formula & case & method & remark & result \\
\hline
diamond cubic Si & C–F complex (C_i–F_i), charge -1, Cs symmetry & RPBE at r²SCAN's lattice & further local modes may be missing & average distance between the defect C and its 3 neighbouring Si atoms in a supercell of 64 lattice sites sampled at a single k-point 1.800 Å; d(F–Si) at the defect (64-atom host supercell, 1 k-point) 1.693 Å \\
amorphous InGaZnO_x (In/Ga/Zn molar ratio 2/1/3) & O atom (neighbours Zn at 1.94 Å (which has 4 O), Zn at 1.98 Å (4 O), Zn at 1.98 Å (4 O), Zn at 2.07 Å (4 O); 2.52 Å from the defect) at interstitial H (charge 0; as H on metal; nearest metals Zn at 1.7 Å, Zn at 1.8 Å, Zn at 2.1 Å, Zn at 3.5 Å and Ga at 3.5 Å) & HSE06 on r²SCAN geometries & a learned potential made the glass; the structure isn't a minimum in HSE06; this form is never the stable one in HSE06 & isotropic component of the ¹⁷O hyperfine tensor -10.4 MHz; smallest-magnitude principal component of the oxygen-17 hyperfine interaction 15.7 MHz; intermediate-magnitude principal value of the ¹⁷O hyperfine tensor 16.0 MHz; principal ¹⁷O HFCC (largest in magnitude) -62.9 MHz \\